At the level of a mean-field microkinetic model on RPBE//rev-vdW-DF2 (worse than guessing on published processes), ABC-type thermal ALD of Ir on Ir(111) (A = Ir(CH₂CHCH₂)(CO)₃, B = O₂, C = CH₃OH) (doses: 10 Pa for 2 s then 100 Pa for 10 s then 100 Pa for 10 s, with 5 s purges) (remark: this model missed its lab check; the model has no sink for the precursor's carbon, so any that stays limits growth; etching; that may be false, as this functional puts deposition too far uphill; etching may be this functional's error) shows a net growth per cycle (GPC) of Ir at 300 °C of -12000 atoms/nm² and a net growth per cycle (GPC) of Ir at 400 °C of -47000 atoms/nm².